Computed values

According to rSCAN, the Zn_Si defect in HP3-silicon disulfide (1 in 8) (remark: doubtful: it includes the strain energy of another functional's geometry) has a substitution energy E_sub of 3.05 eV.

According to MS-B86bl, the Mo_Sc defect (site 3 of 3) in Sc5O2 [P-1, triclinic] (1 in 20) (remark: doubtful: it includes the strain energy of another functional's geometry) has a substitution energy E_sub of 1.71 eV.

At the DFT (PBEsol) level, the Rh_Pb defect in galena (lead sulfide) [Fm-3m, cubic] (1 in 16) (remark: doubtful) shows a substitution energy E_sub of 2.32 eV.

According to HSE06 hybrid DFT, Mo substituting for Hf (site 1 of 3) in Hf5C4N [C2/m] (1 in 15) has a substitution energy E_sub of 3.21 eV.